compound, space group, system, method, result
rhombohedral BaSrPCl, R3m, -, HSE06, electron band mass 0.49 m_e
Pb8S3SeTe4, R-3m, -, r2SCAN+rVV10, theoretical E_g^dir 0.833 eV
tetragonal YRuZn2, I4/mmm, -, HSEsol, theoretical bandgap 0.0 eV
LaCo2In2B, P4/mmm, -, PET-OMat-S (machine-learned potential), heat of formation -0.2 eV atom⁻¹
monoclinic La6As2Se3S, C2, -, HSE06, atomic volume 28 Å3/atom
orthorhombic InAl2GaP2Bi2, Amm2, -, WC, DOS within ~0.4 eV of E_F 0.096 states/eV per atom
cubic TaRhPb, F-43m, in the unit cell of TaRhSn, HSE06, theoretical E_g^dir 2.160 eV
tetragonal CsNaLiTaS4, I-4, pressurized to 1 GPa, r²SCAN, atomic volume 27 Å3/atom